First-principles data

adsorbate-free Si(001)-2×1 with SB steps in the rebonded configuration, reaction SiH2Cl2(g) → SiHCl2* + H* (dissociative adsorption) at the two atoms of the upper terrace's last dimer (bare Si and bare Si), 4.73 nm² surface cell by transition-state theory on RPBE//r2SCAN+rVV10 (remark: r2SCAN+rVV10 missed its lab check on barriers; the steps were kept buckled, though a level form with spins is lower in some methods) -> log10 r (r in s⁻¹ per free site), from the gas phase at 1 Torr and 400 °C -1.9, log10 r (r in s⁻¹ per free site), from the gas phase at 1 Torr and 600 °C -1.1, log10 r (r in s⁻¹ per free site), from the gas phase at 1 Torr and 800 °C -0.6, log10 r (r in s⁻¹ per free site), from the gas phase at 1 Torr and 1000 °C -0.2